r²SCAN+U gives MnAcO₄ [I4₁/amd, no. 141] an energy of formation of -2.52 eV per atom. r²SCAN+rVV10 gives UCl₂F₂ [C2/m, no. 12] an energy of formation of -3.05 eV per atom. r2SCAN gives Al₅Pd₃Ca [Cmcm, no. 63] an energy of formation of -0.69 eV per atom. r2SCAN gives Ca₄Sr₉Ba [P6₃/mmc, no. 194] an energy of formation of 0.06 eV per atom.